First-principles data

Q: What does PBE+D3(BJ) give for a neutral vacant selenium site (Vac_Se) in Zr2S3Se (P3m1) (24-atom cell)?
A: The average outward displacement of the defect's nearest neighbors is 0.053 Å and the largest atomic shift in the host crystal is 0.058 Å.

Q: What does GGA-PBE give for a neutral vacant oxygen site (Vac_O) (site 2 of 6) in InGaAl2O6 (Cm) (30-atom cell)?
A: The average outward displacement of the defect's nearest neighbors is -0.155 Å and the largest atomic shift in the host crystal is 0.454 Å.

Q: What does r2SCAN meta-GGA give for a neutral Ru vacancy in Ru3Sb (Pm-3m) (32-atom cell)?
A: The average outward displacement of the defect's nearest neighbors is -0.005 Å and the largest atomic shift in the host crystal is 0.022 Å.

Task: estimate the GGA-PBE result for a neutral vacant chlorine site (Vac_Cl) in rock-salt LiCl (Fm-3m) (54-atom cell).
Answer: average outward displacement of the defect's nearest neighbors -0.025 Å and largest atomic shift in the host crystal 0.025 Å

Task: estimate the GGA-PBEsol result for a neutral vacant carbon site (Vac_C) (site 1 of 3) in Ta4NbC5 (R-3m) (40-atom cell).
Answer: average outward displacement of the defect's nearest neighbors 0.045 Å and largest atomic shift in the host crystal 0.050 Å

Task: estimate the r2SCAN meta-GGA result for a neutral vacant germanium site (Vac_Ge) in Ca2Pd3Ge (R-3m) (24-atom cell).
Answer: average outward displacement of the defect's nearest neighbors 0.022 Å and largest atomic shift in the host crystal 0.075 Å

Task: estimate the GGA-PBEsol result for a neutral vacant oxygen site (Vac_O) (3-fold site) in Ba2CoO4 (Pnma) (28-atom cell) (remark: not the ground state).
Answer: average outward displacement of the defect's nearest neighbors 0.261 Å and largest atomic shift in the host crystal 1.124 Å

Q: What does r2SCAN meta-GGA give for a neutral scandium-on-magnesium antisite (Sc_Mg) in B2 MgSc (32-atom cell)?
A: The average outward displacement of the defect's nearest neighbors is 0.035 Å and the largest atomic shift in the host crystal is 0.055 Å.

Q: What does r2SCAN meta-GGA give for a neutral vacant germanium site (Vac_Ge) (site 2 of 6) in Ge6SeTe5 (Cm) (36-atom cell)?
A: The average outward displacement of the defect's nearest neighbors is 0.014 Å and the largest atomic shift in the host crystal is 0.193 Å.

Q: What does r2SCAN meta-GGA give for a neutral vacant zinc site (Vac_Zn) (next to 3 S and 1 Se) in Zn2SSe (R3m) (28-atom cell)?
A: The average outward displacement of the defect's nearest neighbors is -0.022 Å and the largest atomic shift in the host crystal is 0.120 Å.

Q: What does r2SCAN meta-GGA give for a neutral magnesium-on-zinc antisite (Mg_Zn) (site 4 of 4) in MgCdZn4O6 (P3m1) (36-atom cell)?
A: The average outward displacement of the defect's nearest neighbors is -0.015 Å and the largest atomic shift in the host crystal is 0.033 Å.

Task: estimate the GGA-PBEsol result for a neutral Sc-on-Y antisite in YScInN3 (P3m1) (24-atom cell).
Answer: average outward displacement of the defect's nearest neighbors -0.063 Å and largest atomic shift in the host crystal 0.066 Å

Q: What does GGA-PBEsol give for a neutral palladium-on-silver antisite (Pd_Ag) in Pd2AgSn2 (P3m1) (30-atom cell)?
A: The average outward displacement of the defect's nearest neighbors is -0.040 Å and the largest atomic shift in the host crystal is 0.124 Å.

Q: What does GGA-PBE give for a neutral Sn-on-Ge antisite in Sn2CGe (P-4m2) (32-atom cell)?
A: The average outward displacement of the defect's nearest neighbors is 0.124 Å and the largest atomic shift in the host crystal is 0.127 Å.

Q: What does r2SCAN meta-GGA give for a neutral copper-on-aluminum antisite (Cu_Al) (next to 9 Al and 3 Cu) in CuAl3 (C2/m) (48-atom cell)?
A: The average outward displacement of the defect's nearest neighbors is -0.038 Å and the largest atomic shift in the host crystal is 0.136 Å.

Q: What does GGA-PBEsol give for a neutral Pd-on-Ni antisite (next to 5 Ni and 7 Pd) in PdNi (C2/m) (24-atom cell)?
A: The average outward displacement of the defect's nearest neighbors is 0.044 Å and the largest atomic shift in the host crystal is 0.097 Å.